Within harmonic transition-state theory on rev-vdW-DF2, the reaction IrCp(CO)2* → Ir(cyclo[CCHCHCHCH])(CO)2* + H* on Ir(211) precovered with 7.7 O per nm² (1.82 nm² cell) (remark: this method missed its lab check on clean surfaces' barriers; an adsorbed state may be short-lived; may be too fast, as any rise to the separated fragments isn't counted; further bonds break past the saddle) is found to have a log10 of the forward rate constant in s⁻¹ (200 °C) of 7.5, a log10 of the forward rate constant in s⁻¹ (300 °C) of 8.5 and a log10 of the forward rate constant in s⁻¹ (400 °C) of 9.3.